DFT results

r2SCAN+rVV10 run on OH-terminated amorphous SiO₂ (4.1 OH nm⁻²), reaction O-H* + HfCp2Cl2 → O-Hf(C5H5)Cl2* + CpH (HfCp2Cl2 = dichlorobis(cyclopentadienyl)hafnium) at a full inhibitor layer of (dimethylamino)trimethylsilane (bound by SiMe3(NMe2) + H* → SiC3H9* + C2H7N; 2.8 per nm²), less one molecule per cell,, surface cell area 1.45 nm² (remark: one patch of a glass that a learned potential made; the slab has a lower form) finished: q_B(reacting O, TS) from Bader charge analysis = -1.49 e, q_B(reacting H, TS) from Bader charge analysis = 0.43 e, q_B(reacting Hf, TS) from Bader charge analysis = 2.38 e, q_B(reacting C, TS) from Bader charge analysis = -0.20 e